Si, Cuᵢ center, charge 0, spin 1/2, about Td symmetry, nucleus: Si with 4 Si at 2.36 Å, 7.09 Å from the atom with the most spin, mean of 12 alike; DD-PBE0 on HSE06 geometries (remark: probably depends on the cell's size; the isotropic part lacks core polarization); ²⁹Si Fermi contact term: -2.09 MHz; anisotropic part b of the silicon-29 hyperfine interaction (where A∥ = a + 2b): -0.20 MHz
4H-SiC, nearest-neighbor Cl_C–Ti_Si pair, 4H polytype, charge -1, spin 1, on the quasi-cubic site of C and the quasi-cubic site of Si, about Cs symmetry, nucleus: Si with 4 C at 1.81 to 1.91 Å, 3.17 Å from the atom with the most spin, mean of 4 alike; DD-PBE0 on HSE06 geometries (remark: the isotropic part lacks core polarization); ²⁹Si Fermi contact term: -9.42 MHz; anisotropic part b of the silicon-29 hyperfine interaction (where A∥ = a + 2b): -0.56 MHz